DFT results

| formula | system | theory | remark | result |
|---|---|---|---|---|
| hydroxylated monoclinic ZrO2(001), with 7.5 bridging OH per nm² | reaction O-H* + WF6 → O-WF5* + HF (first ligand exchange), 1.07 nm² cell | transition-state theory on HSE06-D3(BJ)//r2SCAN+rVV10 | r2SCAN+rVV10 missed its lab check on barriers | log10(r/s⁻¹) per free site from the gas at 1 Torr and 400 °C 3.9; common logarithm of the rate coefficient in s⁻¹ for reaction from the adsorbed state at T = 100 °C 0.2; common logarithm of the rate coefficient in s⁻¹ for reaction from the adsorbed state at T = 200 °C 2.8; common logarithm of the rate coefficient in s⁻¹ for reaction from the adsorbed state at T = 300 °C 4.5; common logarithm of the rate coefficient in s⁻¹ for reaction from the adsorbed state at T = 400 °C 5.6 |
| Ge(111)-H surface | reaction GeCl2(g) + H* → GeHCl2* (insertion in a surface bond) at a surface Ge atom, cell cross-section 1.25 nm² parallel to the surface | transition-state theory on rev-vdW-DF2//r2SCAN+rVV10 | not checked against measurements | log10(rate/s⁻¹) per free site from the gas at 1 Torr, 300 °C -4.5; log10(rate/s⁻¹) per free site from the gas at 1 Torr, 400 °C -3.6; log10(rate/s⁻¹) per free site from the gas at 1 Torr, 500 °C -2.9; log10 of the rate coefficient in s⁻¹ for crossing the barrier out of the adsorbed state at 300 °C 3.0; log10 of the rate coefficient in s⁻¹ for crossing the barrier out of the adsorbed state at 400 °C 4.3; log10 of the rate coefficient in s⁻¹ for crossing the barrier out of the adsorbed state at 500 °C 5.4 |
| AlN(10$\bar{1}$0) surface passivated with one fluorine atom on every top-layer aluminum and one hydrogen atom on every top-layer nitrogen | etch step *NH + HI(g) → I (on 1 Al) + *NH-H (HI splitting its H-I bond), computational cell spanning 0.93 nm² in the surface plane | transition-state theory on r2SCAN+rVV10 | not checked against measurements | log10(r/s⁻¹) for barrier crossing per vacant site from the gas at 1 Torr and 25 °C -32.8; log10(r/s⁻¹) for barrier crossing per vacant site from the gas at 1 Torr and 250 °C -17.9; log10(r/s⁻¹) for barrier crossing per vacant site from the gas at 1 Torr and 600 °C -9.8; common logarithm of the rate coefficient in s⁻¹ for crossing the barrier from the adsorbed state at 25 °C -29.6; common logarithm of the rate coefficient in s⁻¹ for crossing the barrier from the adsorbed state at 250 °C -12.0; common logarithm of the rate coefficient in s⁻¹ for crossing the barrier from the adsorbed state at 600 °C -2.6 |
| α-cristobalite SiO2(101) with 4.9 single silanols per nm² | reaction O-Hf(C5H5)(NMe2)2* + MeOH → O-Hf(C5H5)(NMe2)(OMe)* + HNMe2 (co-reactant's ligand exchange; following O-H* + HfCp(NMe2)3 → O-Hf(C5H5)(NMe2)2* + HNMe2; the grafted Hf is bonded to one O of the surface), 1.63 nm² cell | transition-state theory on HSE06-D3(BJ)//r2SCAN+rVV10 | r2SCAN+rVV10 missed its lab check on barriers; a higher saddle may lie on the way; a lower path may exist | log10(rate/s⁻¹) per free site from the gas at 1 Torr, 100 °C 4.3; log10(rate/s⁻¹) per free site from the gas at 1 Torr, 200 °C 3.6; log10(rate/s⁻¹) per free site from the gas at 1 Torr, 300 °C 3.2; log10(rate/s⁻¹) per free site from the gas at 1 Torr, 400 °C 2.9; log10 of the rate coefficient in s⁻¹ for crossing the barrier out of the adsorbed state at 100 °C 6.0; log10 of the rate coefficient in s⁻¹ for crossing the barrier out of the adsorbed state at 200 °C 7.5 |
| bare cubic TaN(100), distorted | etch step CH3F(g) → CH3 (on 1 Ta) + F (on 1 Ta) (CH3F breaking its C-F bond), simulation cell with a 1.54 nm² cross-section parallel to the surface | transition-state theory on RPBE//r2SCAN+rVV10 | not checked against measurements; its electronic state is in doubt; the ideal slab's distortion is peculiar to this cell | log10(rate/s⁻¹) per free site, from the gas at 1 Torr and 25 °C -11.0; log10(rate/s⁻¹) per free site, from the gas at 1 Torr and 250 °C -5.0; log10(rate/s⁻¹) per free site, from the gas at 1 Torr and 600 °C -1.5 |
| chlorine-terminated Ge(001)-2×1 surface | reaction AsH3(g) + Cl* → AsH2* + HCl(g) (exchange with a surface group; the two bonds swap partners) at a surface Sn atom next to Ge, cell cross-section 2.56 nm² parallel to the surface | transition-state theory on HSE06-D3(BJ)//r2SCAN+rVV10 | not checked against measurements | log10(rate/s⁻¹) per free site from the gas at 1 Torr, 300 °C -2.2; log10(rate/s⁻¹) per free site from the gas at 1 Torr, 400 °C -1.5; log10(rate/s⁻¹) per free site from the gas at 1 Torr, 500 °C -1.0; log10 of the rate coefficient in s⁻¹ for crossing the barrier out of the adsorbed state at 300 °C 6.0; log10 of the rate coefficient in s⁻¹ for crossing the barrier out of the adsorbed state at 400 °C 6.9; log10 of the rate coefficient in s⁻¹ for crossing the barrier out of the adsorbed state at 500 °C 7.6 |
| clean GaP(110) surface | etch step *PH + HCl(g) → Cl (on 1 Ga) + *PH-H (HCl splitting its H-Cl bond; once the site has reacted with 1 HCl), simulation cell with a 1.25 nm² cross-section parallel to the surface | transition-state theory on RPBE//r2SCAN+rVV10 | not checked against measurements | log10(rate/s⁻¹) per free site, from the gas at 1 Torr and 250 °C -2.8; log10(rate/s⁻¹) per free site, from the gas at 1 Torr and 600 °C -0.4; log10 of the unimolecular rate constant in s⁻¹ at 25 °C, adsorbed state to transition state -0.9; log10 of the unimolecular rate constant in s⁻¹ at 250 °C, adsorbed state to transition state 5.1; log10 of the unimolecular rate constant in s⁻¹ at 600 °C, adsorbed state to transition state 8.4 |
| otherwise H-covered Si(001)-2×1 | reaction GeH3Cl(g) → GeH3* + Cl* (dissociative adsorption) at neighbouring atoms of two dimers in one row (bare Si and bare Si), 2.36 nm² cell | transition-state theory on RPBE//r2SCAN+rVV10 | r2SCAN+rVV10 missed its lab check on barriers | log10(rate/s⁻¹) per free site from the gas at 1 Torr, 400 °C -0.5; log10(rate/s⁻¹) per free site from the gas at 1 Torr, 600 °C 0.1; log10(rate/s⁻¹) per free site from the gas at 1 Torr, 800 °C 0.6; log10(rate/s⁻¹) per free site from the gas at 1 Torr, 1000 °C 0.9 |
| clean InP(111)A-2×2 | reaction CCl4(g) → CCl3* + Cl* (dissociative adsorption; CCl3 goes to the P atom and Cl to the In atom) at two bonded surface atoms (bare In and bare P), 1.80 nm² cell | transition-state theory on HSE06-D3(BJ)//r2SCAN+rVV10 | r2SCAN+rVV10 missed its lab check on barriers | log10(rate/s⁻¹) per free site from the gas at 1 Torr, 400 °C 0.2; log10(rate/s⁻¹) per free site from the gas at 1 Torr, 550 °C 0.8; log10(rate/s⁻¹) per free site from the gas at 1 Torr, 700 °C 1.1; log10 of the rate coefficient in s⁻¹ for crossing the barrier out of the adsorbed state at 400 °C 6.9; log10 of the rate coefficient in s⁻¹ for crossing the barrier out of the adsorbed state at 550 °C 8.0; log10 of the rate coefficient in s⁻¹ for crossing the barrier out of the adsorbed state at 700 °C 8.8 |
| dimerized Si$_{0.5}$Ge$_{0.5}$(100)-(2×1) with all dimer atoms singly capped by chlorine | etch step Cl2(g) → Cl (held as an anion, near the surface but with no covalent bond to it) + Cl (on a further Ge and a further Si), with the surface's Ge-Si parted (the first reaction of Cl2 near the Si-Ge back bond of (*Ge)2(*GeCl)SiCl), near the site: one Ge that starts bonded to Si at 2.38, Ge at 2.44, Ge at 2.44 and Ge at 2.45 Å, 1.22 nm² cell | transition-state theory on r2SCAN+rVV10 | this method missed its lab check on barriers; another bond may react more easily; one random arrangement of the alloy | log10(r/s⁻¹) for barrier crossing per vacant site from the gas at 1 Torr and 25 °C -4.0; log10(r/s⁻¹) for barrier crossing per vacant site from the gas at 1 Torr and 250 °C -1.3; log10(r/s⁻¹) for barrier crossing per vacant site from the gas at 1 Torr and 600 °C 0.3; common logarithm of the rate coefficient in s⁻¹ for crossing the barrier from the adsorbed state at 25 °C 2.5; common logarithm of the rate coefficient in s⁻¹ for crossing the barrier from the adsorbed state at 250 °C 6.4 |
| LaF$_3$(0001) | ligand transfer F* + GeCl4 → Cl* + GeFCl3, which hands Cl to a top La atom (originally bonded to 9 F), simulation cell with a 1.33 nm² cross-section parallel to the surface | transition-state theory on rev-vdW-DF2//r2SCAN+rVV10 | r2SCAN+rVV10 missed its lab check on barriers; other bonds change too; the saddle may be that of another motion | log10(rate/s⁻¹) per free site, from the gas at 1 Torr and 150 °C -1.5; log10(rate/s⁻¹) per free site, from the gas at 1 Torr and 250 °C -1.0; log10(rate/s⁻¹) per free site, from the gas at 1 Torr and 350 °C -0.7; log10 of the unimolecular rate constant in s⁻¹ at 150 °C, adsorbed state to transition state 5.3; log10 of the unimolecular rate constant in s⁻¹ at 250 °C, adsorbed state to transition state 6.7; log10 of the unimolecular rate constant in s⁻¹ at 350 °C, adsorbed state to transition state 7.6 |